3C-carborundum [F-43m], interstitial fluorine atom, charge -1, no free-carrier scattering, 1e20 defects/cm³ | r²SCAN + T-matrix and Boltzmann transport (remark: this method missed its lab check on dopants that give free carriers; the defect's scattering is probably a little low; may not be converged in the phonon mesh) | κ_L (300 K, boundary MFP 20 nm) 31.1 W/(m K) | κ_L (300 K, boundary MFP 100 nm) 74.0 W/(m K) | κ_L (300 K, boundary MFP 1000 nm) 152 W/(m K)
wurtzite AlN [P63mc], interstitial Ni, charge +2, 2 unpaired electrons, no free-carrier scattering, averaged over directions | r²SCAN + T-matrix and Boltzmann transport (remark: this method missed its lab check on dopants that give free carriers; the defect's scattering is probably a little low; leaves out scattering by the defect's spin or reorientation) | κ_L at 300 K with 1 × 10¹⁷ defects/cm³ 344 W/(m K) | lattice thermal conductivity κ_L (300 K, 1e18 defects/cm³) 337 W/(m K) | 300 K lattice thermal conductivity at a defect density of 1E19 cm-3 289 W/(m K) | phonon thermal conductivity at 300 K and a defect density of 1 × 10²⁰ cm⁻³ 154 W/(m K) | lattice thermal conductivity (LTC) with 1 × 10^21 defects/cm^3 at T = 300 K 52.2 W/(m K)